Computed values

| Compound | Symmetry | System | Functional | Remark | Isotropic ⁸⁹Y hyperfine coupling a [MHz] | Axial ⁸⁹Y hyperfine coupling b (A∥ = a + 2b) [MHz] |
|---|---|---|---|---|---|---|
| cubic yttrium oxide | Ia-3, cubic | (v_O–v_O) defect complex, charge +1, spin 1/2, about C2 symmetry, nucleus: Y with 5 O at 2.18 to 2.30 Å, 3.62 Å from the atom with the most spin, mean of 2 alike | HSE06 | hardly checked against measurements for such a metal; the orbital term is left out, and may be large; the isotropic part lacks core polarization | -26.9 | -4.58 |